r2SCAN+rVV10 run on pristine Ru(0001), N atom (bonded to 2 C and Zr) of intact adsorbed ZrCp(NMe2)3, θ = 0.99 nm⁻² (remark: partly dissociated, with a bond stretched by over 18%) finished: minimum bond distance r_min(N–C) = 1.44 angstrom, d_max(N–C) = 1.45 angstrom, d_N-Zr = 2.13 angstrom, height above the topmost non-hydrogen atom of the adsorbate-free surface = 4.5 angstrom